According to HSE06 hybrid DFT, Ba2CdWO6 (space group I4/m) (at 2 GPa) has a volume of 14.3 Å³/atom.
According to PBEsol+D3(BJ), CsRbLi4Cl6 (space group No. 12) has a volume of 22.3 Å³/atom.
According to r²SCAN+rVV10, beryllium acetylide (space group No. 136) has a volume of 9.6 Å³/atom.
At the HSE06 hybrid DFT level, Ag2AuTlTiO4 (space group P-42m) shows a volume of 20.5 Å³/atom.